DFT results

orthorhombic ordered Mg₀.₅Cd₀.₅Sb₂ (010) in #22 | r²SCAN+rVV10 | γ_surf: 0.5 J/m^2
Cs4Fe3AuAl3H18 in R3 | DFT-HSE06 | calculated E_gap: 2.4 eV
tetragonal PtPd₄Li₅ in #83 | the bands' velocities (r²SCAN, with PBEsol's spin-orbit correction) | plasma frequency (r2SCAN, with any SOC correction): 6.56 eV
monoclinic CuB₃S₄ in #12, temperature: 300 | DFT-r2SCAN | r2SCAN BTE lattice thermal conductivity along c at 300 K: 2.88 W/(m K)
rhombohedral BaMn₂VO₈As in #146 | r²SCAN+U | compression modulus: 68 GPa
AsP7 in R3 | DFT-HSE06 | calculated minimum vertical gap between the valence and conduction bands: 1.96 eV | D_calc: 3.06 g/cm^3
tetragonal ReNaO₄ in #88 | r²SCANh | volume: 14 Å3/atom
monoclinic LiGe₂Br₅ (100) in #12 | r²SCAN+rVV10 | γ_surf: 0.1 J/m^2
hexagonal BiInFeZr₃Sc₃ in #174 | DFT-PBEsol | shear modulus: 40 GPa | elastic modulus: 104 GPa
rhombohedral Lu₂PSe in #166 | r²SCAN+rVV10 | plasma frequency for light polarized along a: 5.25 eV | b-axis plasma frequency: 5.25 eV | ωp (E ∥ c): 4.13 eV | largest plasma energy ħω_p along any direction: 5.25 eV
rhombohedral ordered Hf₀.₅Zr₀.₅As in #166 | DFT-r2SCAN | D_calc: 8.70 g/cm^3 | E_hull (compound itself excluded from the hull): 78 meV/atom | atomization energy per atom: 5.61 eV atom⁻¹ | N(EF): 0.48 per eV per atom
Ba4InSnSb2O12 in R-3m | DFT-PBEsol | compression modulus: 142 GPa